{"compound": "Ge diffusion in bulk fcc Ir", "method": "DFT (PBEsol)", "remark": "the same calculation in r2SCAN missed its lab check", "relative stability of substitutional Ge (energy above the lowest-energy Ge state there) [eV]": 0.00, "substitutional germanium–iridium vacancy pair energy relative to the most stable germanium state there [eV]": 1.55}
{"compound": "CH3-functionalized a-SiO2 with 4.1 Si-CH3 sites per nm²", "system": "C atom (in C5H8O2; bonded to 3 H and C; one of 2 alike) of reacted acetylacetone (enol) (turned into C6H11O2 (with CH3 from the slab, on Si)), coverage 0.69 per nm²", "method": "HSE06 ΔSCF on r2SCAN+rVV10 geometries", "remark": "not checked against measurements; one small patch, and a learned potential made the glass; other products may be lower", "C 1s core-level shift relative to C bonded to 3 H and C in gas-phase Hacac, averaged over 2 such atoms [eV]": -1.24}
{"compound": "Au-on-Si substitution near the interface of HfO2/SiO2 on Si0.75Ge0.25(001) coherently strained to Si", "system": "3.0 Å into the Si0.75Ge0.25 from interface 1, the upper (001) face of Si0.75Ge0.25 against SiO2", "method": "r2SCAN meta-GGA", "remark": "one site in one model; one charge is only metastable", "-1/-2 CTL relative to the Si0.75Ge0.25 VBM [eV]": 0.61}
{"compound": "single F atom inserted into amorphous W36Si14N50", "system": "in one cell, at the most stable site, with nearby atoms W 2.10, W 2.17, N 2.45 Å away, without zero-point energy", "method": "PBEsol on rescaled r2SCAN geometries", "remark": "not checked against measurements; a cell of the glass isn't fully settled; a learned potential made the glass", "solution energy E_sol at the lowest-energy site (per atom, referenced to F2 gas) [eV]": -3.66}
{"compound": "monoclinic HfO2 (-111) surface after fluorination (18.3 × 10¹⁴ F atoms/cm²)", "system": "O atom (bonded to Mo) of intact adsorbed MoOCl4, coverage 0.76 per nm²", "method": "r2SCAN on r2SCAN+rVV10 geometries", "remark": "the surface is metastable, as it has a lower form", "ground-state Bader charge of O [e]": -0.65, "final-state Bader charge of O, including the core-hole charge [e]": -0.44, "ΔN_Bader of the adsorbate (core-hole state minus ground state, overestimates charge transfer)": 0.07}
{"compound": "H transfer from adsorbed NH3 to the surface, leaving adsorbed NH2, on Ru(0001) already bearing 1.9 MeCp ligands per square nanometer", "system": "1.59 nm² cell", "method": "harmonic transition-state theory on rev-vdW-DF2", "remark": "this method missed its lab check on clean surfaces' barriers", "log10 kf(200 °C) in s⁻¹": 3.9, "log10 kf(300 °C) in s⁻¹": 5.4, "log10 kf(400 °C) in s⁻¹": 6.5, "log10 of the reverse rate constant in s⁻¹ at 300 °C, per site at unit coverages": 1.9}
{"compound": "gas-phase protolysis TaH2Cp2I + HI → TaHCp2I2 + H2", "method": "PW6B95-D3(BJ)//ωB97X-D3(BJ)", "remark": "the same calculation in ωB97M-V missed its lab check on transition metals' reaction enthalpies", "ΔrH(298 K) [kJ/mol]": -80.1}
{"compound": "amorphous oxide with a metal composition of In:Ga:Zn = 2:3:1", "system": "Ga atom (bonded to 4 O at 1.81 to 1.87 Å) (the lower in coupling of 2 such), defect-free, quenched sample 4", "method": "r2SCAN with semicore states", "remark": "such values missed their lab check; a learned potential made the glass", "C_Q (e²qQ/h) of ⁷¹Ga [MHz]": -17.7}
{"compound": "interstitial H atom near the interface of an Al2O3 layer on Ge(001)", "system": "0.7 Å into the amorphous Al2O3 from interface 1, the upper (001) face of Ge against Al2O3, bonded to 1 O at charge +1, bonded to 1 O at charge -1", "method": "r2SCAN meta-GGA", "remark": "one site in one model; one charge is only metastable; includes a wider rearrangement of the stack; the H stays a proton, with its electrons on the stack's own atoms; its depth differs with its charge; the same calculation in HSE06 missed its lab check", "Fermi energy relative to the Ge VBM at which charge states +1 and 0 are equally stable [eV]": 1.60, "Fermi energy relative to the Ge VBM at which charge states 0 and -1 are equally stable [eV]": -1.24}
{"compound": "F occupying the oxygen site in a-InGaZnO4", "system": "charge +1, as a fluoride ion, with F bonded to Ga at 1.91 Å, Zn at 2.29 Å, In at 2.50 Å", "method": "r2SCAN meta-GGA", "remark": "a learned potential made the glass", "highest harmonic vibrational frequency of the defect atoms (host fixed) [cm-1]": 390, "net Bader charge of that fluorine atom [e]": -0.81}
{"compound": "the gas-phase protolysis RuCl3F + HF → RuCl2F2 + HCl", "method": "transition-state theory with Eckart tunneling on PW6B95-D3(BJ)//ωB97X-D3(BJ)", "remark": "the same calculation in ωB97M-V missed its lab check on rates; a ground state's spin is unsure; needs a change of spin, so may be far slower; another path, which needs no crossing of spins, may set the rate", "log10 of the rate constant in cm³ molecule⁻¹ s⁻¹ (100 °C, quintet path, high-pressure limit)": -18.2, "log10 of the rate constant in cm³ molecule⁻¹ s⁻¹ (200 °C, quintet path, high-pressure limit)": -17.0, "log10 of the rate constant in cm³ molecule⁻¹ s⁻¹ (300 °C, quintet path, high-pressure limit)": -16.1, "log10 of the rate constant in cm³ molecule⁻¹ s⁻¹ (400 °C, quintet path, high-pressure limit)": -15.6}
{"compound": "cobalt aluminide", "space_group": "Pm-3m, no. 221", "system": "He interstitial defect (He_i), most stable site, He next to 2 Co, He taken from He gas", "method": "r2SCAN+rVV10 on rescaled r2SCAN geometries", "remark": "not checked against measurements; run without spin, though r2SCAN would give the crystal moments", "dissolution energy neglecting zero-point vibrations [eV]": 5.88, "E_sol incl. r2SCAN ZPE [eV]": 5.98}
{"compound": "chlorinated α-Al2O3(0001) surface with 5.1 nm⁻² terminal Cl and 5.1 nm⁻² bridging OH", "system": "C atom (in C4H10AlO; bonded to 3 H and Al) of the adsorbed product of the step O-H* + AlMe2(OiPr) → O-AlMe(OiPr)* + CH4, coverage 0.73 per nm²", "method": "r2SCAN ΔSCF on r2SCAN+rVV10 geometries", "remark": "not checked against measurements; the product may have lower forms", "C 1s binding energy shift relative to C bonded to 3 H and Al in gas-phase AlMe2(OiPr) [eV]": 0.02, "initial-state part of the C 1s shift (relative to C bonded to 3 H and Al in gaseous AlMe2(OiPr)) [eV]": 1.22, "final-state contribution to the C 1s core-level binding-energy shift relative to C bonded to 3 H and Al in gas-phase AlMe2(OiPr) [eV]": -1.20}
{"compound": "GaN(10-10) (clean surface)", "system": "surface Ga atom (bonded to 3 N, and to N of the adsorbate; 0.1 Å below the adsorbate-free surface's top heavy atom; one of 2 alike) beside reacted SiH(NMe2)3 (split into C4H13N2Si (on Ga and N) and C2H6N (on Ga)), coverage 1.01 per nm²", "method": "HSE06 ΔSCF on r2SCAN+rVV10 geometries", "remark": "its lab check passed, but had no case like this; its calibration, in a metal, may not carry over; other products may be lower", "Ga 2p3/2 BE (vs. E_vac of the adsorbate-free surface, one-point calibration to experiment) [eV]": 1121.70}
{"compound": "CdMg3Te4", "space_group": "P-43m, no. 215", "system": "Pb substituting for Cd (Pb_Cd), an ordered alloy", "method": "HSE06 hybrid DFT", "lowest stable defect charge state [e]": 0.00}
{"compound": "Ga-Zn-O in the amorphous phase (Ga:Zn at. ratio 1:5)", "system": "O atom (bonded to 1 Ga and 2 Zn at 1.81 to 1.96 Å), defect-free, quenched sample 4", "method": "LAK on r2SCAN geometries", "remark": "such values missed their lab check; a learned potential made the glass", "electric quadrupole coupling constant C_Q of the O-17 nucleus [MHz]": 4.30}
{"compound": "amorphous In2O3", "system": "O atom (bonded to 4 In; 3.27 Å from the defect) at interstitial H (charge -1; as a hydroxyl; nearest metals In at 2.6 Å, In at 2.7 Å, In at 2.7 Å, In at 2.9 Å and In at 2.9 Å)", "method": "LAK on r2SCAN geometries", "remark": "such values missed their lab check; a learned potential made the glass; metals trap two of the electrons, and in HSE06 such forms are almost never as stable as charge +1; includes a lasting rearrangement of the glass", "electric quadrupole coupling constant C_Q of the O-17 nucleus [MHz]": -3.51}
{"compound": "hydroxylated, reconstructed SrO-terminated (001) surface of tetragonal SrTiO3, with OH bridging two Sr and lattice OH, after adsorbing 5.0 HCl per nm²", "system": "1.21 nm² cell", "method": "r2SCAN+rVV10", "remark": "a rebuilt layer, which a real surface needn't reach; from a provisional projection", "mean ICOHP of the intact back bonds to Sr, Ti before the modification (surface O bonded to 1 H of the added atoms) [eV]": -2.61, "mean ICOHP of the intact back bonds to Sr, Ti after the modification (surface O bonded to 1 H of the added atoms) [eV]": -1.55}
{"compound": "hexagonal lanthanum oxide", "system": "O interstitial paired with Zr substituting for La (O_i–Zr_La), charge +1, on the O site with 6 La at 2.73 Å, atom: O with 1 O at 1.47 Å, 1 Zr at 2.27 Å and 3 La at 2.50 to 3.11 Å, part of the defect", "method": "HSE06 ΔSCF on r2SCAN geometries", "remark": "such values missed their lab check", "O 1s core-level binding energy shift relative to the average over O sites in the perfect crystal [eV]": 3.10}
{"compound": "Ga-Zn-O in the amorphous phase (Ga:Zn at. ratio 2:1)", "system": "Ga atom (bonded to 4 O; 2.24 Å from the defect) at interstitial H (charge -1; as H on metal; nearest metals Ga at 1.7 Å, Zn at 1.8 Å, Ga at 2.2 Å, Zn at 3.0 Å and Ga at 3.1 Å)", "method": "HSE06 on r2SCAN geometries", "remark": "such values missed their lab check; a learned potential made the glass; usually not the lowest form at this charge", "C_Q (e²qQ/h) of ⁷¹Ga [MHz]": -14.6}
{"compound": "Ga-Zn-O in the amorphous phase (Ga:Zn at. ratio 1:1)", "system": "Ga atom (neighbours O at 1.83, 1.89 and 1.90 Å; H at 1.62 Å; nearest metal Zn at 2.85 Å; 1.62 Å from the defect) at an O vacancy holding one H (charge +1; as H on metal; the missing O was bonded to 2 Ga and 2 Zn; nearest metals Ga at 1.8 Å, Ga at 2.1 Å, Zn at 2.4 Å, Zn at 2.4 Å and Zn at 3.5 Å)", "method": "HSE06 ΔSCF on r2SCAN geometries", "remark": "not checked against measurements; a learned potential made the glass; without the cell's charged background, about 0.2 eV higher per unit of positive charge", "Ga 2p binding energy relative to the average for gallium in the defect-free film [eV]": 0.22}
{"compound": "entrance-channel complex of the gas-phase GeCl4 + HN(CH3)2 → GeCl3N(CH3)2 + HCl protolysis", "system": "singlet", "method": "PW6B95-D3(BJ)//ωB97X-D3(BJ)", "remark": "not checked against measurements", "H − H(separated reactants) at 298 K [kJ/mol]": -32.3}
{"compound": "monoclinic-phase HfO2(001) capacitor with Ti3AlC(001) electrodes", "system": "O atom (bonded to 2 Hf at 2.01 to 2.02 Å and 1 Ti at 2.13 Å; 2.9 Å from the defect's centre; 2.1 Å into the monoclinic HfO2(001) from the electrode's outer plane) at interstitial C (0.5 Å outside the electrode's outer plane) in a stack", "method": "r2SCAN ΔSCF", "remark": "atoms' shifts narrowly missed their lab check; one small model of the interface; the stack's own moments are left out; the oxide's binding energies are probably too high", "Fermi-level-referenced O 1s binding energy (calibrated with one measured line) [eV]": 530.78}
{"compound": "molybdenum", "space_group": "Im-3m, no. 229", "system": "kink in the [-111]-oriented step on the (211) surface, unreconstructed, from the vicinal (15 7 10) surface with kinks 8.1 Å apart and terraces 11.6 Å wide, mean over the Mo atoms with 10 neighbours within 3.25 Å", "method": "DFT (PBEsol)", "outward relaxation perpendicular to the vicinal surface relative to the bulk-terminated position [Å]": -0.10, "average relative bond-length change Δd/d_bulk [%]": -1.8, "centre of gravity of the occupied d states referenced to the Fermi energy [eV]": -2.40}
{"compound": "HZO", "space_group": "Cmmm, no. 65", "system": "Cd substituting for Zr (Cd_Zr)", "method": "r2SCAN with HSE06 band edges", "remark": "may be too deep; the host's gap may be too narrow; the carriers probably lie mostly on the host's atoms", "(−/2−) charge transition level above the VBM [eV]": 0.84, "(−/2−) charge transition level below the CBM [eV]": 4.46}
{"compound": "HfF4 (amorphous)", "system": "reaction Hf* + 4 F* + 4 CH3OH(g) → Hf vacancy + Hf(OCH3)4(g) + 4 HF(g) at a top Hf atom (originally bonded to 6 F), 1.39 nm² cell", "method": "r2SCAN+rVV10", "remark": "this method missed its lab check on which materials etch; one site of one small amorphous model", "overall reaction energy per atom removed [eV]": 4.88}
{"compound": "In-Ga-O in the amorphous phase (In:Ga at. ratio 3:1)", "system": "O atom (bonded to 3 In and 1 Ga; 3.22 Å from the defect) at interstitial H (charge -1; as a hydroxyl; nearest metals Ga at 2.3 Å, In at 2.4 Å, Ga at 2.6 Å, In at 2.6 Å and In at 3.4 Å)", "method": "r2SCAN meta-GGA", "remark": "such values missed their lab check; a learned potential made the glass; it may ionize in a larger cell; metals trap two of the electrons, and in HSE06 such forms are almost never as stable as charge +1; the sign means little, as η is near 1", "electric quadrupole coupling constant C_Q of the O-17 nucleus [MHz]": -1.88, "EFG tensor asymmetry": 0.95}
{"compound": "4H-silicon carbide", "space_group": "P6_3mc, no. 186", "system": "Be substituting for Si paired with Al substituting for Si (Be_Si–Al_Si), 4H polytype, charge -1, spin 1, on the hexagonal site of Si and the hexagonal site of Si, about C1 symmetry, nucleus: C with 3 Si at 1.86 to 1.87 Å, with the most spin", "method": "DD-PBE0 on HSE06 geometries", "remark": "the ground state is unsure", "A_iso(¹³C) [MHz]": 25.9, "anisotropic ¹³C HFC A_aniso (A∥ = A_iso + 2A_aniso) [MHz]": 21.8, "∫(ρ↑ − ρ↓) dV over the atom's Voronoi cell [electrons]": 0.472}
{"compound": "fragmentation of adsorbed CHNH into CH and NH adspecies on Al-terminated NiAl(100)", "method": "rev-vdW-DF2", "remark": "this method missed its lab check", "reaction barrier measured from the adsorbed reactant [eV]": 1.14}
{"compound": "superlattice of alternating (110) layers of perovskite BaTiO3 and BaSnO3", "system": "1 and 1 cation planes in turn, stress-free, space group P4mm, pseudocubic axes a ≤ b, single domain at 0 K and fixed strain", "method": "r2SCAN+rVV10 with PBEsol's Born charges and ε∞", "remark": "this method missed its lab check", "Tr(ε_static)/3": 25.8, "out-of-plane static dielectric constant": 29.0, "static dielectric constant along a": 29.0, "static dielectric constant along b": 29.0, "c-axis static κ": 19.3}
{"compound": "amorphous oxide with a metal composition of In:Ga:Zn = 1:4:1", "system": "O atom (neighbours Ga at 1.85 Å (which has 4 O), Ga at 1.92 Å (5 O), Ga at 2.09 Å (5 O); 3.06 Å from the defect) at an O vacancy holding one H (charge +1; as H on metal; the missing O was bonded to 1 In, 1 Ga and 1 Zn; nearest metals Ga at 1.9 Å, In at 2.2 Å, Zn at 2.2 Å, Ga at 3.4 Å and Ga at 3.6 Å)", "method": "HSE06 ΔSCF on r2SCAN geometries", "remark": "not checked against measurements; a learned potential made the glass; without the cell's charged background, about 0.2 eV higher per unit of positive charge", "O 1s binding energy relative to the average for oxygen in the defect-free film [eV]": 0.27}
{"compound": "hydroxylated anatase TiO2(001), with 4.7 terminal OH per nm²", "system": "N atom (in C8H25N4Ti; bonded to 2 C and Ti; accepting an H bond from O; one of 3 alike) of reacted Ti(NMe2)4 (turned into C8H25N4Ti (with H from the slab, on O)), coverage 0.78 per nm²", "method": "HSE06 ΔSCF on r2SCAN+rVV10 geometries", "remark": "not checked against measurements; the real surface's full reconstruction is left out; other products may be lower", "N 1s core-electron binding energy shift ΔCEBE relative to N with 2 C and Ti as bonded neighbours in Ti(NMe2)4 vapour [eV]": 0.63}